{"compound": "In3Cu4Co", "space_group": "P3m1", "method": "DFT (r2SCAN)", "enthalpy of formation [eV atom⁻¹]": 0.32}
{"compound": "ZnLiCsTe2", "space_group": "I-4m2", "method": "WC", "enthalpy of formation [eV atom⁻¹]": -0.87}